DFT results

Q: What does r2SCAN give for SnCu5As (space group P4/mmm, no. 123)?
A: The Drude plasma frequency is 5.83 eV, the rms Fermi velocity ⟨v_F²⟩^(1/2) is 8.55 ×10⁵ m/s, the ρ_0λ product is 12.9 ×10⁻¹⁶ Ω m², the ħω_p,min is 5.56 eV, the maximum plasma frequency is 5.95 eV and the product of bulk resistivity and mean free path (ρ_0λ) along the optimal axis is 12.7 ×10⁻¹⁶ Ω m².

Task: estimate the r2SCAN result for Co4MgSc5 (space group P4/mmm, no. 123).
Answer: Mg local moment 0.04 μ_B

Task: estimate the r2SCAN result for Ti2Tb2O5S2 (space group I4/mmm, no. 139).
Answer: formation energy from the elements -3.21 eV atom⁻¹

Task: estimate the r2SCAN+rVV10 result for ScY3Sb4 (space group P2/c, no. 13).
Answer: formation energy from the elements -1.32 eV atom⁻¹

Task: estimate the r2SCAN+U result for In2CeRbCl6 (space group R3, no. 146).
Answer: total magnetic moment per atom 0.10 μ_B/atom

Q: What does r2SCAN give for Ag4Mg5Sr2 (space group Immm, no. 71)?
A: The cell volume per atom is 24.2 A^3/atom.

Task: estimate the r2SCAN result for FeCa2N2 (space group C2/m, no. 12).
Answer: density of states effective mass for electrons 2.7 m_e, effective density of states in the conduction band at 300 K 1.1e+20 per cm³, energy of the next same-spin conduction band above the lowest conduction band 0.00 eV, m_h 2.3 m_e, density of states effective mass of holes 3.1 m_e and effective DOS N_v (T = 300 K) 1.3e+20 per cm³

Task: estimate the r2SCAN+rVV10 result for CoSbTe3 (space group Pnma, no. 62).
Answer: Co 3d electron count per atom (filled states) 8.0, cobalt 3d band centre (filled states only, Fermi level at zero) -1.88 eV, Sb 5s electron count per atom (filled states) 1.9, antimony 5s band centre (filled states only, Fermi level at zero) -9.37 eV, Sb 5p electron count per atom (filled states) 2.9 and Te 5s electron count per atom (filled states) 1.9